At the DD-PBE0 on HSE06 geometries level, Ti on In's site next to interstitial O in bixbyite In2O3 [Ia-3] (charge 0, spin 1/2, on the In site with 6 O at a mean 2.19 Å, about C1 symmetry, nucleus: In with 6 O at 2.13 to 2.25 Å, 3.03 Å from the atom with the most spin) (remark: this charge is never the stable one) shows a CQ(¹¹⁵In) of 139 MHz and a spin density integrated over the atom's Voronoi cell of -0.003 electrons.
At the PBEsol on HSE06 geometries level, Li on Zn's site next to N on O's site in InGaZnO4 [P2/m] (Ga and Zn ordered in rows, charge -1, spin 1/2, on the O site with 2 Ga and 2 Zn at a mean 2.03 Å, about Cs symmetry, nucleus: In with 6 O at 2.15 to 2.22 Å, 3.14 Å from the atom with the most spin) shows a CQ(¹¹⁵In) of 146 MHz and a spin density integrated over the atom's Voronoi cell of 0.000 electrons.